[GGA-PBEsol] NiCu (I41/amd), (001) surface, 8.7 Å film: magnetization M = 0.18 μ_B/atom
[mBEEF] face-centered cubic metallic silver(311) slab, t_film = 7.3 Å: work function φ = 4.19 eV; vs experiment: Ag (Fm-3m): work function = 4.3 eV (approximate)
[GGA-PBEsol] Mo5Al (C2/m, no. 12): density of states within about 0.4 eV of the Fermi energy = 0.625 states/eV per atom, Hill shear modulus = 109.4 GPa, modulus of elasticity (Hill average) = 285.1 GPa, VRH Poisson's ratio = 0.303, polycrystalline longitudinal sound velocity = 6.469 km/s, isotropic aggregate VS = 3.442 km/s
[r2SCAN meta-GGA] YAuAgIn (Imm2, no. 44): Debye temperature from elastic wave velocities = 189.8 K
[r2SCAN meta-GGA] Ta5Mo3(110) slab (P4/mmm, no. 123), t_film = 4.5 Å: surface formation energy = 2.81 J/m²
[DFT-LDA] ScTaCr4 (F-43m, no. 216): density of states within about 0.4 eV of the Fermi energy = 0.669 states/eV per atom
[PET-MAD-S 1.6 (machine-learned potential)] Pd4Pt4Si (Cm, no. 8): Hill shear modulus = 22.57 GPa, modulus of elasticity (Hill average) = 63.86 GPa, highest zone-center phonon frequency of the computed cell = 219.8 cm-1, VRH Poisson's ratio = 0.415, polycrystalline longitudinal sound velocity = 3.174 km/s, isotropic aggregate VS = 1.212 km/s
[HSE06 hybrid DFT] CsHg2InSe4 (I222), (001) surface, 13.8 Å film: E_vac − E_CBM = 3.69 eV
[PBEsol+SOC] Ba2RhNi2(10-10) slab (R-3m, no. 166), t_film = 3.7 Å: magnitude of the largest atomic orbital magnetic moment = 0.020 μ_B
[TASK] Nb2RhAl3 (P63/mmc, no. 194): density of states within about 0.4 eV of the Fermi energy = 0.534 states/eV per atom
[vdW-DF2] MgZn5S4Se2 (P3m1, no. 156), Sb atom occupying a Se lattice site (next to 3 Mg and 1 Zn), 1 out of 6 (remark: doubtful: the moment doesn't fit the electron count, so bands are partly filled on this k-mesh): calculated widest gap in the density of states around EF = 0.339 eV, calculated gap between the highest occupied and lowest unoccupied levels = 0.000 eV
[r²SCAN+SOC] Cd2Hg2ZnS5 (I-4m2, no. 119): me* = 0.11 m_0
[r2SCAN meta-GGA] MoPd4 (R-3m, no. 166): density of states within about 0.4 eV of the Fermi energy = 1.105 states/eV per atom
[MS1] MoOBr4 (I4, no. 79), Cl atom occupying an O lattice site, 1 out of 5: calculated widest gap in the density of states around EF = 0.635 eV, calculated gap between the highest occupied and lowest unoccupied levels = 0.000 eV
[PET-OMAD-S (machine-learned potential)] CdHgSSe (Pmn21, no. 31): Hill shear modulus = 14.60 GPa, modulus of elasticity (Hill average) = 40.17 GPa, VRH Poisson's ratio = 0.376, polycrystalline longitudinal sound velocity = 3.335 km/s, isotropic aggregate VS = 1.487 km/s, Debye temperature from elastic wave velocities = 167.2 K
[GGA-PBEsol] Pd3Au2In3 (P63/mcm, no. 193), Pt atom occupying an Au lattice site, 1 out of 8: substitutional energy = -0.04 eV
[GGA-PBEsol] SnPbSb2O4Cl2 (Amm2): E_f = -1.36 eV per atom
[r²SCAN+rVV10] BaRuPtO6(11-20) slab (P312, no. 149), t_film = 5.3 Å: magnetization M = 0.00 μ_B/atom
[v2-sregTM] Nb3Au(110) slab (P4/mmm, no. 123), t_film = 11.9 Å: work function φ = 4.52 eV
[GGA-PBEsol] Ba2Cd2Sb3 (C2/m), neutral Ba vacancy (6-fold site), 28-atom cell (remark: doubtful: it relaxed to a cell whose proportions differ from the given one's by over 8%): density of states within about 0.4 eV of the Fermi energy = 0.386 states/eV per atom
[HSEsol] Sc2TaBC (C2): calculated electronic band gap = 0.00 eV
[GGA-PBEsol] Sn2GeS3, sheet: mixing energy relative to isostructural GeS and SnS sheets = 4.421 meV atom⁻¹
[r2SCAN meta-GGA] sodium orthotitanate (P-1, no. 2): calculated widest gap in the density of states around EF = 3.978 eV, calculated gap between the highest occupied and lowest unoccupied levels = 3.978 eV
[HSE06 hybrid DFT] BaIn2Te4 (P4/nbm, no. 125): cell volume per atom = 38.5 Å³/atom
[EAM (force field)] TiNiCo2Al10 (I4/mmm, no. 139) (remark: doubtful: it relaxed to a cell whose proportions differ from the given one's by over 8%): cell volume per atom = 16.7 Å³/atom
[BEEF-vdW] Mg2RhCoSb2 (C2/c), Fe substituting for Rh, 1 in 4: density of states within about 0.4 eV of the Fermi energy = 0.592 states/eV per atom, spin polarisation in the vicinity of the Fermi level = -0.51 %, total spin moment ms of the cell = 4.687 μ_B, maximum spin magnetic moment on a single atom = 1.771 μ_B
[HSE06 hybrid DFT] LaSc2Ga4 (Immm), (010) surface, 8.3 Å film: calculated electronic band gap = 0.00 eV
[GGA-PBEsol] Y2SnN (R-3m): density of states within about 0.2 eV of the Fermi energy = 0.276 states/eV per atom, avg. Fermi velocity vF = 6.228 10⁵ m/s
[HSE06 hybrid DFT] Ti3Fe5RuSiGe2 (Cm, no. 8): density ρ = 8.138 g cm⁻³, mean nearest-neighbor separation = 2.441 Å, lattice parameter a = 13.46 Å, length of lattice vector b = 4.063 Å, cell parameter along the c axis = 5.753 Å, conventional-cell β = 115.2 degrees
[DFT-LDA] Zr3C2S (P63/mmc, no. 194), N atom occupying a C lattice site, 1 out of 16: density of states within about 0.4 eV of the Fermi energy = 0.247 states/eV per atom
[DFT-LDA] Ti2FeIn, (110)-oriented film, thickness t ≈ 8 Å (ordered-cell indices), Ga substitution at the outermost In sites: density of states within about 0.2 eV of the Fermi energy = 0.990 states/eV per atom
[HSE06 hybrid DFT] SrCa3Zr4O12 (Pm, no. 6) (remark: doubtful: it includes the strain energy of another functional's geometry): mixing energy relative to SrZrO3 and CaZrO3 in the Pnma structure = 6.691 meV atom⁻¹